Computed values

Compound, System, Theory, Remark, Isotropic ²⁹Si hyperfine coupling a [MHz], Axial ²⁹Si hyperfine coupling b (A∥ = a + 2b) [MHz]
diamond cubic Si, "substitutional palladium dopant (Pd_Si), charge +1, spin 1/2, about C3v symmetry, nucleus: Si with 4 Si at 2.34 to 2.35 Å, 2.34 Å from the atom with the most spin, mean of 3 alike", PBEsol on HSE06 geometries, the isotropic part lacks core polarization, 1.74, -1.58